Simulation summary

When a Zn atom (in C2H5Zn; bonded to C, and to O of the surface) of the adsorbed product of the step ZnEt2 → ZnEt* + Et* on wurtzite (B4) ZnO with a bare (10$\bar{1}$0) surface (surface concentration Γ = 0.75 nm⁻²) is calculated with r2SCAN on r2SCAN+rVV10 geometries (remark: the product may have lower forms), the Bader charge of Zn (ground state) is 0.95 e, the Bader charge of Zn (with the core hole, counting its charge) is 1.47 e and the adsorbate's gain of Bader electrons with the core hole (which overstates the charge transfer) is 0.23.